Relaxed structures from a DFT study of Co on Sn's site in SnO2 (P42/mnm)

They can include metastable forms and reference structures, such as a clean host or a free molecule. Learned potentials proposed many of the starting structures, and made any amorphous part.

A periodic cell (CoO80Sn39, charge -1, net moment 4 μB), relaxed in HSE06:
120
Lattice="9.5191 -4.7596 -6.4013 -4.7596 -9.5191 6.4013 -9.5191 4.7596 -6.4013" pbc="T T T"
O 0.909 -0.913 -11.227
O 1.447 -3.308 -9.6
O -1.463 -1.455 -9.593
Sn 0 0 -9.649
O -3.301 1.462 -9.597
O -3.836 -5.679 -8.002
O -0.935 -3.841 -7.999
O 3.824 -3.837 -8.001
Sn -2.391 -2.374 -8.004
Sn 2.364 -2.378 -8.003
O -3.853 -0.914 -7.996
O 0.915 -0.919 -8.009
O -5.699 0.937 -8.006
O -3.336 -8.101 -6.401
O -1.467 -6.237 -6.401
O 3.302 -6.216 -6.401
Sn -4.762 -4.763 -6.401
Sn -0.017 -4.768 -6.401
Sn 4.76 -4.749 -6.401
O -3.308 -3.299 -6.401
O 1.443 -3.304 -6.401
O 6.199 -3.285 -6.401
O -1.467 -1.457 -6.401
O -6.227 -1.449 -6.401
Sn -4.78 0.026 -6.401
Sn 0 0 -6.401
O -8.051 1.435 -6.401
O -3.298 1.463 -6.401
O -5.668 -8.607 -4.826
O -0.917 -8.61 -4.798
O 3.842 -8.595 -4.804
Sn -7.101 -7.171 -4.806
Sn -2.41 -7.178 -4.817
Sn 2.38 -7.139 -4.802
Sn 7.169 -7.1 -4.817
O -3.836 -5.679 -4.801
O 0.917 -5.684 -4.804
O 5.677 -5.669 -4.798
O -5.671 -3.826 -4.798
O -0.935 -3.841 -4.804
O 3.824 -3.837 -4.802
Sn -7.139 -2.38 -4.8
Sn -2.391 -2.374 -4.798
Sn 2.364 -2.378 -4.8
O -8.608 -0.933 -4.797
O -3.853 -0.914 -4.806
O 0.915 -0.919 -4.794
O -5.699 0.937 -4.797
Sn -7.177 2.412 -4.806
O -1.459 -10.981 -3.196
Sn 0.009 -9.535 -3.198
Sn 4.772 -9.513 -3.204
O -3.296 -8.064 -3.191
O 1.462 -8.065 -3.202
O 6.222 -8.049 -3.215
O -6.206 -6.212 -3.198
O -1.462 -6.23 -3.215
O 3.297 -6.213 -3.202
Sn -9.511 -4.775 -3.204
Sn -4.747 -4.754 -3.198
Sn -0.013 -4.765 -3.204
Sn 4.751 -4.744 -3.198
O -8.057 -3.306 -3.199
O -3.297 -3.289 -3.186
O 1.447 -3.308 -3.203
O -10.982 -1.47 -3.186
O -6.222 -1.454 -3.199
O -1.463 -1.455 -3.21
Sn -9.532 -0.006 -3.198
Sn -4.768 0.015 -3.204
Sn 0 0 -3.153
O -3.301 1.462 -3.205
Sn 2.418 -11.931 -1.596
O 0.94 -10.456 -1.605
O -5.674 -8.6 -1.608
O -0.907 -8.605 -1.595
O 3.848 -8.586 -1.604
Sn -7.124 -7.141 -1.602
Sn -2.368 -7.145 -1.603
Sn 2.38 -7.139 -1.601
O -8.583 -5.682 -1.599
O -3.825 -5.678 -1.598
O 0.912 -5.693 -1.604
O -10.436 -3.851 -1.603
O -5.677 -3.835 -1.597
O -0.924 -3.84 -1.601
Sn -11.929 -2.419 -1.585
Sn -7.139 -2.38 -1.599
Sn -2.35 -2.341 -1.585
Sn 2.342 -2.348 -1.596
O -8.602 -0.925 -1.597
O -3.842 -0.909 -1.603
O 0.909 -0.913 -1.575
O -1.462 -10.982 0
O 3.292 -10.954 0
Sn 0.02 -9.546 0
O -3.293 -8.062 0
O 1.468 -8.07 0
O -10.959 -6.234 0
O -6.203 -6.215 0
O -1.452 -6.22 0
Sn -9.52 -4.77 0
Sn -4.742 -4.751 0
Sn 0.002 -4.757 0
O -8.061 -3.303 0
O -3.292 -3.282 0
O -1.423 -1.418 0
Co 0 0 0
O 0.94 -10.456 1.605
O -5.674 -8.6 1.607
O -0.907 -8.605 1.595
Sn -7.124 -7.141 1.602
Sn -2.368 -7.145 1.603
O -8.583 -5.682 1.599
O -3.825 -5.678 1.598
O -0.924 -3.84 1.6
O -1.459 -10.981 3.196
O -3.296 -8.064 3.191
O -6.206 -6.212 3.198
O -5.668 -8.607 4.826

A periodic cell (CoO80Sn39, charge +1, net moment 2 μB), relaxed in HSE06:
120
Lattice="9.5191 -4.7596 -6.4013 -4.7596 -9.5191 6.4013 -9.5191 4.7596 -6.4013" pbc="T T T"
O 0.865 -0.861 -11.362
O 1.421 -3.263 -9.626
O -1.441 -1.442 -9.608
O -3.252 1.432 -9.625
O -3.84 -5.695 -7.993
O -0.935 -3.848 -7.998
O 3.831 -3.828 -8.013
Sn -2.379 -2.374 -7.999
Sn 2.364 -2.374 -8.006
O -3.831 -0.915 -8.003
O 0.914 -0.915 -8.023
O -5.668 0.936 -8.009
Co -4.758 -9.517 -6.401
O -3.415 -8.171 -6.401
O -1.506 -6.271 -6.401
O 3.3 -6.212 -6.401
Sn -0.013 -4.769 -6.401
Sn -4.757 -4.749 -6.401
Sn 4.746 -4.745 -6.401
O -3.3 -3.297 -6.401
O 1.444 -3.299 -6.401
O 6.199 -3.284 -6.401
O -1.453 -1.456 -6.401
O -6.219 -1.45 -6.401
Sn -4.755 0.009 -6.401
O -8.046 1.438 -6.401
O -3.285 1.459 -6.401
O -5.622 -8.653 -4.961
O -0.937 -8.611 -4.813
O 3.852 -8.593 -4.802
Sn -2.406 -7.17 -4.797
Sn -7.134 -7.136 -4.822
Sn 2.381 -7.137 -4.8
Sn 7.169 -7.104 -4.797
O -3.84 -5.694 -4.81
O 0.91 -5.681 -4.802
O 5.699 -5.663 -4.813
O -5.672 -3.833 -4.795
O -0.935 -3.848 -4.805
O 3.831 -3.828 -4.79
Sn -7.138 -2.377 -4.8
Sn -2.379 -2.374 -4.804
Sn 2.364 -2.374 -4.796
O -8.605 -0.922 -4.795
O -3.831 -0.915 -4.799
O 0.914 -0.915 -4.779
O -5.668 0.935 -4.794
Sn -7.142 2.382 -4.822
O -1.504 -10.947 -3.224
Sn -4.758 -9.517 -3.24
Sn -0.005 -9.516 -3.203
Sn 4.776 -9.512 -3.199
O -3.316 -8.072 -3.207
O 1.459 -8.061 -3.204
O 6.234 -8.046 -3.207
O -6.178 -6.252 -3.224
O -1.472 -6.228 -3.207
O 3.303 -6.213 -3.204
Sn -9.524 -4.756 -3.199
Sn -4.743 -4.753 -3.203
Sn -0.014 -4.762 -3.199
Sn 4.767 -4.758 -3.203
O -8.06 -3.302 -3.198
O -3.285 -3.286 -3.195
O 1.421 -3.263 -3.177
O -10.991 -1.469 -3.195
O -6.216 -1.453 -3.198
O -1.441 -1.442 -3.195
Sn -9.533 -0.002 -3.203
Sn -4.752 0.001 -3.199
O -3.253 1.432 -3.178
Sn 2.385 -11.896 -1.579
O 0.911 -10.449 -1.608
O -5.671 -8.6 -1.622
O -0.926 -8.6 -1.602
O 3.848 -8.592 -1.606
Sn -7.121 -7.141 -1.605
Sn -2.378 -7.14 -1.597
Sn 2.381 -7.137 -1.601
O -8.588 -5.687 -1.611
O -3.822 -5.666 -1.596
O 0.915 -5.682 -1.606
O -10.456 -3.851 -1.588
O -5.667 -3.833 -1.599
O -0.917 -3.82 -1.591
Sn -11.926 -2.41 -1.605
Sn -7.138 -2.377 -1.601
Sn 2.377 -2.378 -1.58
Sn -2.351 -2.344 -1.605
O -8.609 -0.922 -1.599
O -3.82 -0.904 -1.588
O 0.865 -0.861 -1.441
O -1.472 -10.974 0
O 3.289 -10.953 0
Sn -4.758 -9.517 0
Sn -0.002 -9.523 0
O -3.304 -8.059 0
O 1.462 -8.065 0
O -10.956 -6.231 0
O -6.201 -6.215 0
O -1.457 -6.218 0
Sn -9.503 -4.769 0
Sn 0.001 -4.766 0
Sn -4.744 -4.746 0
O -8.057 -3.303 0
O -3.251 -3.244 0
O -1.342 -1.343 0
O 0.911 -10.45 1.608
O -5.671 -8.6 1.622
O -0.926 -8.599 1.602
Sn -7.121 -7.141 1.605
Sn -2.378 -7.14 1.597
O -8.588 -5.687 1.611
O -3.822 -5.666 1.597
O -0.917 -3.82 1.591
O -1.505 -10.946 3.224
Sn -4.758 -9.517 3.24
O -3.316 -8.072 3.207
O -6.178 -6.252 3.224
O -5.621 -8.654 4.961

A periodic cell (CoO80Sn39, net moment 1 μB), relaxed in HSE06:
120
Lattice="9.5191 -4.7596 -6.4013 -4.7596 -9.5191 6.4013 -9.5191 4.7596 -6.4013" pbc="T T T"
O 0.872 -0.875 -11.326
Sn 0 0 -9.658
O 1.422 -3.278 -9.619
O -1.45 -1.446 -9.596
O -3.264 1.439 -9.616
O -3.838 -5.69 -7.996
O -0.941 -3.85 -7.998
O 3.824 -3.832 -8.01
Sn -2.389 -2.374 -8.002
Sn 2.358 -2.378 -8.006
O -3.845 -0.912 -7.999
O 0.911 -0.918 -8.022
O -5.686 0.943 -8.011
O -3.406 -8.168 -6.402
O -1.5 -6.274 -6.402
O 3.3 -6.214 -6.402
Sn -4.759 -4.756 -6.402
Sn -0.025 -4.778 -6.402
Sn 4.75 -4.746 -6.402
O -3.306 -3.298 -6.402
O 1.437 -3.306 -6.402
O 6.197 -3.284 -6.402
O -1.461 -1.457 -6.402
O -6.226 -1.447 -6.402
Sn -4.772 0.025 -6.402
Sn 0 0 -6.402
O -8.048 1.432 -6.402
O -3.288 1.462 -6.402
O -5.631 -8.644 -4.925
O -0.93 -8.617 -4.808
O 3.85 -8.594 -4.805
Sn -7.107 -7.164 -4.819
Sn -2.424 -7.194 -4.811
Sn 2.38 -7.14 -4.802
Sn 7.184 -7.085 -4.811
O -3.838 -5.69 -4.808
O 0.91 -5.685 -4.805
O 5.69 -5.662 -4.808
O -0.941 -3.85 -4.807
O -5.668 -3.829 -4.796
O 3.824 -3.832 -4.795
Sn -7.139 -2.38 -4.801
Sn -2.389 -2.373 -4.802
Sn 2.358 -2.378 -4.798
O -8.61 -0.931 -4.796
O -3.845 -0.912 -4.805
O 0.911 -0.918 -4.783
O -5.686 0.942 -4.794
Sn -7.171 2.404 -4.819
O -1.494 -10.959 -3.215
Sn 0.002 -9.529 -3.2
Sn 4.781 -9.511 -3.202
O -3.309 -8.073 -3.195
O 1.461 -8.067 -3.204
O 6.232 -8.042 -3.216
O -6.181 -6.242 -3.217
O -1.472 -6.237 -3.217
O 3.299 -6.213 -3.204
Sn -9.517 -4.77 -3.203
Sn -4.738 -4.752 -3.201
Sn -0.021 -4.768 -3.202
Sn 4.759 -4.75 -3.2
O -8.058 -3.307 -3.199
O -3.287 -3.283 -3.187
O 1.422 -3.278 -3.186
O -10.991 -1.477 -3.187
O -6.22 -1.453 -3.199
O -1.45 -1.446 -3.208
Sn -9.54 -0.008 -3.201
Sn -4.761 0.01 -3.203
O -3.264 1.44 -3.189
Sn 0 0 -3.147
Sn 2.412 -11.924 -1.584
O 0.928 -10.462 -1.61
O -5.67 -8.602 -1.621
O -0.914 -8.607 -1.598
O 3.851 -8.588 -1.608
Sn -7.116 -7.141 -1.605
Sn -2.37 -7.146 -1.601
Sn 2.38 -7.14 -1.602
O -8.582 -5.687 -1.608
O -3.817 -5.669 -1.596
O 0.909 -5.691 -1.608
O -10.449 -3.858 -1.596
O -5.669 -3.835 -1.599
O -0.921 -3.829 -1.595
Sn -11.943 -2.434 -1.592
Sn -7.139 -2.38 -1.602
Sn 2.348 -2.355 -1.584
Sn -2.335 -2.326 -1.593
O -8.609 -0.925 -1.599
O -3.829 -0.902 -1.596
O 0.872 -0.875 -1.478
O -1.471 -10.982 -0.001
O 3.29 -10.951 -0.001
Sn 0.013 -9.544 -0.001
O -3.298 -8.063 -0.001
O 1.468 -8.073 -0.001
O -10.955 -6.236 -0.001
O -6.195 -6.214 -0.001
O -1.453 -6.222 -0.001
Sn -9.509 -4.774 -0.001
Sn 0.001 -4.764 -0.001
Sn -4.733 -4.741 -0.001
O -8.059 -3.305 -0.001
O -3.258 -3.246 -0.001
O -1.353 -1.352 -0.001
Co 0.001 0 -0.001
O 0.927 -10.462 1.608
O -5.67 -8.602 1.619
O -0.914 -8.607 1.596
Sn -7.116 -7.141 1.603
Sn -2.37 -7.146 1.599
O -8.582 -5.687 1.606
O -3.817 -5.669 1.594
O -0.921 -3.829 1.593
O -1.495 -10.959 3.212
O -3.309 -8.073 3.193
O -6.181 -6.241 3.215
O -5.631 -8.644 4.923

A periodic cell (CoO80Sn39, net moment 1 μB), relaxed in HSE06:
120
Lattice="9.5191 -4.7596 -6.4013 -4.7596 -9.5191 6.4013 -9.5191 4.7596 -6.4013" pbc="T T T"
O 0.872 -0.874 -11.34
Sn 0.001 -0.001 -9.653
O 1.427 -3.27 -9.624
O -1.453 -1.446 -9.614
O -3.264 1.433 -9.623
O -3.83 -5.674 -7.999
O -0.924 -3.833 -8.005
O 3.825 -3.827 -8.01
Sn -2.379 -2.371 -8.008
Sn 2.365 -2.372 -8.009
O -3.838 -0.914 -8.002
O 0.913 -0.917 -8.025
O -5.678 0.938 -8.009
O -3.318 -8.081 -6.402
O -1.452 -6.223 -6.402
O 3.297 -6.216 -6.402
Sn -4.751 -4.752 -6.402
Sn -0.006 -4.759 -6.402
Sn 4.747 -4.751 -6.402
O -3.298 -3.29 -6.402
O 1.446 -3.292 -6.402
O 6.197 -3.288 -6.402
O -6.22 -1.451 -6.402
O -1.456 -1.452 -6.402
Sn -4.764 0.013 -6.402
Sn 0 0 -6.402
O -8.051 1.434 -6.402
O -3.287 1.454 -6.402
O -5.63 -8.646 -4.941
O -0.911 -8.607 -4.807
O 3.833 -8.608 -4.798
Sn -7.12 -7.153 -4.822
Sn -2.395 -7.164 -4.821
Sn 2.38 -7.14 -4.8
Sn 7.155 -7.116 -4.821
O -3.83 -5.674 -4.805
O 0.927 -5.671 -4.798
O 5.671 -5.672 -4.806
O -5.675 -3.832 -4.8
O -0.924 -3.833 -4.8
O 3.825 -3.827 -4.794
Sn -7.139 -2.38 -4.803
Sn -2.379 -2.371 -4.797
Sn 2.364 -2.372 -4.795
O -8.603 -0.928 -4.8
O -3.838 -0.914 -4.802
O 0.913 -0.916 -4.779
O -5.679 0.938 -4.796
Sn -7.158 2.394 -4.822
O -1.494 -10.954 -3.221
Sn 0.002 -9.523 -3.203
Sn 4.774 -9.514 -3.2
O -3.306 -8.074 -3.213
O 1.46 -8.064 -3.201
O 6.225 -8.046 -3.213
O -6.185 -6.25 -3.224
O -1.465 -6.233 -3.213
O 3.3 -6.215 -3.201
Sn -9.517 -4.763 -3.201
Sn -4.745 -4.755 -3.204
Sn -0.014 -4.765 -3.2
Sn 4.759 -4.757 -3.203
O -8.059 -3.305 -3.202
O -3.294 -3.286 -3.19
O 1.426 -3.27 -3.18
O -10.984 -1.474 -3.19
O -6.219 -1.456 -3.202
O -1.452 -1.446 -3.19
Sn -9.533 -0.005 -3.204
Sn -4.761 0.003 -3.201
Sn 0 0 -3.151
O -3.265 1.434 -3.182
Sn 2.399 -11.913 -1.582
O 0.92 -10.457 -1.607
O -5.671 -8.603 -1.624
O -0.921 -8.606 -1.601
O 3.844 -8.592 -1.604
Sn -7.123 -7.148 -1.608
Sn -2.38 -7.148 -1.607
Sn 2.38 -7.14 -1.601
O -8.584 -5.693 -1.609
O -3.834 -5.687 -1.603
O 0.916 -5.687 -1.604
O -10.43 -3.847 -1.597
O -5.686 -3.849 -1.605
O -0.928 -3.845 -1.598
Sn -11.914 -2.404 -1.582
Sn -7.139 -2.38 -1.603
Sn -2.364 -2.356 -1.582
Sn 2.361 -2.366 -1.581
O -8.592 -0.911 -1.605
O -3.848 -0.913 -1.597
O 0.871 -0.873 -1.463
O -1.471 -10.974 -0.001
O 3.292 -10.954 -0.001
Sn 0.005 -9.532 -0.001
O -3.302 -8.067 -0.001
O 1.462 -8.069 -0.001
O -10.956 -6.232 -0.001
O -6.205 -6.227 -0.001
O -1.461 -6.23 -0.001
Sn -9.506 -4.769 -0.001
Sn -4.753 -4.76 -0.001
Sn -0.008 -4.768 -0.001
O -8.056 -3.304 -0.001
O -3.306 -3.296 -0.001
O -1.441 -1.438 -0.001
Co 0 0 -0.001
O 0.92 -10.458 1.606
O -5.672 -8.603 1.622
O -0.921 -8.606 1.599
Sn -7.123 -7.147 1.606
Sn -2.38 -7.148 1.605
O -8.584 -5.693 1.607
O -3.834 -5.687 1.601
O -0.928 -3.845 1.596
O -1.495 -10.953 3.219
O -3.306 -8.074 3.211
O -6.185 -6.249 3.221
O -5.631 -8.645 4.937

A periodic cell (CoO80Sn39, charge -1, net moment 4 μB), relaxed in HSE06:
120
Lattice="9.5191 -4.7596 -6.4013 -4.7596 -9.5191 6.4013 -9.5191 4.7596 -6.4013" pbc="T T T"
O 0.906 -0.91 -11.264
Sn 0.011 -0.011 -9.668
O 1.444 -3.299 -9.603
O -1.464 -1.45 -9.603
O -3.275 1.441 -9.618
O -3.829 -5.669 -8.005
O -0.927 -3.832 -8.003
O 3.822 -3.833 -8.002
Sn -2.387 -2.369 -8.009
Sn 2.366 -2.375 -8.002
O -3.851 -0.911 -7.999
O 0.916 -0.92 -8.015
O -5.695 0.947 -8.01
O -3.3 -8.068 -6.403
O -1.444 -6.218 -6.402
O 3.298 -6.216 -6.402
Sn -4.753 -4.759 -6.404
Sn -0.009 -4.759 -6.401
Sn 4.754 -4.75 -6.401
O -3.303 -3.291 -6.403
O 1.443 -3.294 -6.397
O 6.194 -3.285 -6.405
O -1.463 -1.453 -6.403
O -6.226 -1.448 -6.403
Sn -4.779 0.027 -6.404
Sn 0 0 -6.402
O -8.051 1.43 -6.399
O -3.292 1.457 -6.408
O -5.632 -8.642 -4.908
O -0.903 -8.608 -4.799
O 3.833 -8.604 -4.803
Sn -7.092 -7.181 -4.825
Sn -2.4 -7.173 -4.825
Sn 2.38 -7.139 -4.801
Sn 7.159 -7.107 -4.825
O -3.827 -5.668 -4.803
O 0.929 -5.671 -4.798
O 5.661 -5.672 -4.799
O -5.672 -3.828 -4.801
O -0.928 -3.832 -4.8
O 3.818 -3.828 -4.797
Sn -7.138 -2.38 -4.802
Sn -2.387 -2.369 -4.796
Sn 2.359 -2.369 -4.791
O -8.605 -0.933 -4.799
O -3.851 -0.911 -4.808
O 0.909 -0.913 -4.779
O -5.696 0.94 -4.797
Sn -7.176 2.41 -4.807
O -1.464 -10.975 -3.2
Sn 0.009 -9.533 -3.199
Sn 4.772 -9.514 -3.204
O -3.297 -8.067 -3.201
O 1.463 -8.066 -3.201
O 6.22 -8.046 -3.217
O -6.188 -6.241 -3.22
O -1.46 -6.234 -3.216
O 3.296 -6.213 -3.201
Sn -9.508 -4.774 -3.204
Sn -4.744 -4.756 -3.203
Sn -0.015 -4.764 -3.2
Sn 4.749 -4.745 -3.199
O -8.055 -3.307 -3.203
O -3.298 -3.286 -3.187
O 1.429 -3.279 -3.184
O -10.979 -1.474 -3.186
O -6.221 -1.454 -3.202
O -1.462 -1.452 -3.202
Sn -9.531 -0.006 -3.199
Sn -4.768 0.013 -3.204
O -3.295 1.455 -3.203
Sn 2.417 -11.93 -1.596
O 0.937 -10.459 -1.606
O -5.668 -8.607 -1.625
O -0.908 -8.608 -1.596
O 3.847 -8.586 -1.604
Sn -7.118 -7.151 -1.613
Sn -2.372 -7.15 -1.607
Sn 2.379 -7.14 -1.601
O -8.577 -5.692 -1.606
O -3.831 -5.687 -1.603
O 0.913 -5.692 -1.603
O -0.932 -3.852 -1.6
O -10.42 -3.848 -1.604
O -5.688 -3.849 -1.606
Sn -11.918 -2.413 -1.578
Sn -7.139 -2.38 -1.602
Sn -2.359 -2.347 -1.578
Sn 2.333 -2.339 -1.579
O -8.592 -0.916 -1.6
O -3.855 -0.912 -1.604
O 0.873 -0.878 -1.496
O -1.467 -10.977 0.005
O 3.292 -10.95 -0.004
Sn 0.02 -9.546 0.001
O -3.296 -8.067 -0.001
O 1.467 -8.071 0
O -10.953 -6.235 0.002
O -6.202 -6.226 -0.007
O -1.456 -6.228 0
Sn -9.513 -4.77 -0.002
Sn -4.749 -4.76 -0.003
Sn -0.006 -4.761 0.001
O -8.057 -3.304 -0.001
O -3.315 -3.301 -0.001
O -1.459 -1.451 0
Co 0 0 -0.001
O 0.937 -10.466 1.607
O -5.675 -8.599 1.612
O -0.907 -8.608 1.596
Sn -2.372 -7.15 1.606
Sn -7.124 -7.145 1.599
O -8.58 -5.687 1.598
O -3.831 -5.687 1.599
O -0.93 -3.851 1.602
O -1.484 -10.961 3.214
O -3.294 -8.07 3.2
O -6.202 -6.221 3.2
Sn -4.77 -9.508 3.264
O -5.665 -8.609 4.861
